Simulation summary

tantalum carbide (space group Fm-3m), (111)[11-2] shear loading, all other σij = 0 | r²SCAN (remark: past the first instability in r2SCAN) | Cauchy shear stress τ under 14% shear deformation 33.2 GPa | Cauchy shear stress τ under 17.5% shear deformation 39.1 GPa | Cauchy shear stress τ under 21% shear deformation 43.7 GPa | Cauchy shear stress τ under 24.5% shear deformation 46.6 GPa | Cauchy shear stress τ under 28% shear deformation 48.9 GPa | Cauchy shear stress τ under 31.5% shear deformation 51.1 GPa
iridium oxide (space group P4_2/mnm), rutile-type, [001] shear of (010) planes, otherwise stress-free | GGA-PBEsol | Cauchy shear stress τ under 42% shear deformation 35.2 GPa
niobium nitride (space group Fm-3m), (111)[-1-12] shear loading, all other σij = 0 | GGA-PBEsol (remark: in r2SCAN the structure is unstable, or nearly so, even before it's strained) | Cauchy shear stress τ under 35% shear deformation 24.6 GPa
indium arsenide (space group F-43m), (111)[1-10] shear loading, all other σij = 0 | RPBE | Cauchy shear stress τ under 21% shear deformation 3.32 GPa | Cauchy shear stress τ under 24.5% shear deformation 3.60 GPa | Cauchy shear stress τ under 28% shear deformation 3.77 GPa | Cauchy shear stress τ under 31.5% shear deformation 3.86 GPa | Cauchy shear stress τ under 33.3% shear deformation 3.89 GPa | Cauchy shear stress τ under 35% shear deformation 3.86 GPa
SrF2 (space group Fm-3m), fluorite-type structure, in shear on (001) along [100], other stresses relaxed | GGA-PBEsol | Cauchy shear stress τ under 21% shear deformation 6.49 GPa | Cauchy shear stress τ under 24.5% shear deformation 7.43 GPa
indium phosphide (space group F-43m), ordered alloy formed by replacing 1 out of every 8 P atoms with Sb, neutral In8P7Sb supercell, space group F-43m, (111)[11-2] shear, all other stress components relaxed | RPBE | Cauchy shear stress τ under 21% shear deformation 3.22 GPa | Cauchy shear stress τ under 24.5% shear deformation 3.47 GPa | Cauchy shear stress τ under 28% shear deformation 3.65 GPa | Cauchy shear stress τ under 31.5% shear deformation 3.69 GPa | Cauchy shear stress τ under 33.2% shear deformation 3.62 GPa | Cauchy shear stress τ under 35% shear deformation 3.52 GPa
zirconia (space group P2_1/c), baddeleyite structure, a < b < c, β = 99°, (110)[001] shear, all other stress components relaxed | GGA-PBEsol | Cauchy shear stress τ under 15.8% shear deformation 11.1 GPa | Cauchy shear stress τ under 16.6% shear deformation 11.4 GPa
pentamolybdenum trisilicide (space group I4/mcm), structure type W5Si3, shear plane (010), shear direction [001], other σij = 0 | GGA-PBEsol | Cauchy shear stress τ under 1.4% shear deformation 1.59 GPa | Cauchy shear stress τ under 3.5% shear deformation 3.94 GPa | Cauchy shear stress τ under 7% shear deformation 7.68 GPa | Cauchy shear stress τ under 10.5% shear deformation 11.1 GPa | Cauchy shear stress τ under 14% shear deformation 13.9 GPa | Cauchy shear stress τ under 17.5% shear deformation 15.8 GPa